DFT results

formula  symmetry  system  functional  remark  mean Fermi velocity [10⁵ m/s]
Sn  Pm-3m  -  LDA+SOC  -  13.83
PbHfCSn  Pmm2  on the lattice of PbVCSn  PBE+D3(BJ)  doubtful  4.766